Crystal & Symmetry & Case & Functional & Remark & Result \\
\hline
rhombohedral Cd$_2$GeO$_6$Si & R3 & - & MACE-MPA-0 (machine-learned potential) & - & cell volume per atom 11.3 Å³ per atom \\
tetragonal Rh$_2$Ti$_2$Y & I4/mmm & neutral Ti-on-Rh antisite (TiRh), 25-atom host supercell, chemical potentials taken from the elemental phases & r²SCAN+SOC & - & defect formation energy 2.79 eV \\
tetragonal Al$_2$GeN$_4$Zn & I$\bar{4}$2m & substitutional Bi impurity at the Zn site (BiZn), 1 of 5 replaced & r2SCAN meta-GGA & - & substitution energy 6.41 eV \\
rhombohedral In$_5$N$_4$P & R3m & (11$\bar{2}$0) surface plane, slab thickness = 7.2 Å & DFT (PBEsol) & - & ionization energy 5.09 eV \\
Pd2NiAu & R-3m & (11-20) surface, 6.9 Å film & AM05 & doubtful: it includes the strain energy of another functional's geometry & surface energy 1.86 J/m² \\
Sr2Zn3As2O2 & I4/mmm & (100) surface, 4.1 Å film & HSE06 hybrid DFT & - & calculated min. direct gap 1.246 eV \\
tetragonal CaRbSb & P4/nmm & - & HSE06 hybrid DFT & - & unit-cell parameter a 5.391 Å; lattice parameter c 8.525 Å; mass density 3.314 g cm⁻³; average nearest-neighbour interatomic distance 3.361 Å; shortest interatomic contact 3.170 Å \\
tetragonal AgHfPd$_2$ & P4/mmm & (110) surface plane, slab thickness = 12.0 Å & HSE12s & - & calculated bandgap energy 0.00 eV \\
NiAs-type PdTe & - & (10$\bar{1}$0) surface plane, slab thickness = 14.4 Å & DFT-LDA & - & D(E) averaged from about 0.2 eV below to about 0.2 eV above E$_F$ 0.501 states/eV per atom \\
CaMg2Rh & Pnma & (010) surface, 3.9 Å film & r²SCAN+SOC & - & electron work function 3.24 eV \\
monoclinic SSe$_4$Sn$_5$ & C2/m & (100) surface plane, slab thickness = 12.1 Å & HSE06 hybrid DFT & - & conduction band minimum below the vacuum level 3.89 eV \\
orthorhombic Al$_7$Au$_{16}$Ge & Fmmm & pair in the close arrangement & HSE06 hybrid DFT & - & D(E) averaged from about 0.4 eV below to about 0.4 eV above E$_F$ 0.213 states/eV per atom \\
orthorhombic AlAs$_3$In$_2$ & Cmc2$_1$ & - & DFT-LDA & - & calculated bandgap energy 0.31 eV \\
CaMgPd & - & (100) slab, thickness: approx. 14 Å & HSE06 hybrid DFT & - & electron work function 3.71 eV \\
monoclinic Cd$_2$SeTe$_3$Zn$_2$ & Pm & - & r2SCAN meta-GGA & - & unit-cell parameter a 6.229 Å; unit-cell parameter b 4.398 Å; lattice parameter c 8.810 Å \\
Sc2Se3 & C2/c & neutral Se vacancy (site 2 of 2), 30-atom cell, Se-rich & DFT-LDA & doubtful: it includes the strain energy of another functional's geometry & defect formation energy 3.68 eV \\
AtHfN & - & two-dimensional crystal & HISS & - & ionization energy 5.93 eV \\
rhombohedral CdCs$_4$F$_{12}$Ni$_3$ & R$\bar{3}$m & neutral Cs monovacancy (VCs) (site 1 of 2), 40-atom supercell & r²SCAN+rVV10 & - & total magnetic moment per cell 13 μB; maximum local spin moment 1.940 μB \\
YAuSi & P-6m2 & (11-20) surface, 8.5 Å film & HSE06 hybrid DFT & - & calculated bandgap energy 0.00 eV \\
rhombohedral Al$_4$Cu & R$\bar{3}$m & (10$\bar{1}$1) surface plane, slab thickness = 7.3 Å & DFT-LDA & doubtful & D(E) averaged from about 0.2 eV below to about 0.2 eV above E$_F$ 0.325 states/eV per atom \\
Ca$_2$Cu$_2$Ga & - & (100) slab, ca. 8 Å thick, outermost calcium exchanged for cadmium & HISS & - & D(E) averaged from about 0.2 eV below to about 0.2 eV above E$_F$ 0.442 states/eV per atom \\
trigonal Al$_2$Mg$_2$Se$_3$Te$_2$ & P$\bar{3}$m1 & two-dimensional crystal, layer count 2 & MACE-MPA-0+D3(BJ) (machine-learned potential) & - & cleavage energy 0.25 J/m² \\
CuGa$_2$AsSe$_2$ & I$\bar{4}$m2, #119 & substitutional bismuth on the selenium site, on 1 of 10 sublattice sites & mBEEF & doubtful: it includes the strain energy of another functional's geometry & substitution energy 1.80 eV \\
orthorhombic ScSi & Pnma & (001) surface plane, slab thickness = 5.3 Å & r2SCAN meta-GGA & - & average nearest-neighbour interatomic distance 2.560 Å; extent of the slab's atomic coordinates along the surface normal 3.986 Å; shortest interatomic contact 2.412 Å \\